{"formula": "SrCaPd2In4", "sg": "Amm2", "xc": "r2SCAN", "PDOS(EF) of strontium 4d orbitals per eV per atom of Sr": 0.29, "PDOS(EF) of calcium 3d orbitals per eV per atom of Ca": 0.25, "PDOS(EF) of palladium 4d orbitals per eV per atom of Pd": 0.15, "PDOS(EF) of indium 5s orbitals per eV per atom of In": 0.055, "PDOS(EF) of indium 5p orbitals per eV per atom of In": 0.39}
{"formula": "IrPt2Sb6", "sg": "P-31m", "xc": "r2SCAN", "PDOS(EF) of iridium 5d orbitals per eV per atom of Ir": 0.25, "PDOS(EF) of platinum 5d orbitals per eV per atom of Pt": 0.090, "PDOS(EF) of antimony 5s orbitals per eV per atom of Sb": 0.016, "PDOS(EF) of antimony 5p orbitals per eV per atom of Sb": 0.37}